O-covered Ru(0001) prepared by dosing 30 L of O₂ at 200 K by PET-MAD (a learned potential) => incremental adsorption energy per atom for the last O atoms -2.10 eV, average oxygen chemisorption energy -3.05 eV